Computed values

[LDA] BeGa2P2S (P-6m2): D(E) averaged from about 0.2 eV below to about 0.2 eV above EF = 0.203 states/eV per atom
[PET-OMat-S (machine-learned potential)] ZrPd6Ge3Si3 (P-6m2): softest optical mode frequency at q = 0 (negative if unstable) = -102.9 1/cm